First-principles data

Task: estimate the LAK result for ordered AuIn<sub>0.5</sub>Al<sub>0.5</sub>SSe [C2, No. 5].
Answer: calculated energy band gap 2.10 eV

Task: estimate the DFT-PBEsol result for LuNi<sub>4</sub>Al [F-43m, No. 216].
Answer: bulk modulus B<sub>0</sub> 166 GPa

Task: estimate the hybrid DFT (HSE06) result for NiAg<sub>2</sub> [I4/mmm, No. 139].
Answer: density of states N(E) averaged over approximately E<sub>F</sub> ± 0.2 eV 0.410 states/eV per atom, Fermi velocity averaged over the Fermi surface 6.928 10⁵ m/s, G<sub>VRH</sub> 29.16 GPa, polycrystalline Young's modulus (Hill) 80.55 GPa, C<sub>11</sub> 147.2 GPa and C<sub>12</sub> 82.61 GPa

Q: What does DD-RSH-CAM give for AgMn<sub>2</sub>InTe<sub>4</sub> [I-42m, No. 121] (under biaxial strain of +1.5% in the (001) plane, other dimensions fixed)?
A: The calculated minimum direct energy gap is 2.042 eV and the maximum atom-resolved spin moment is 4.748 μ_B.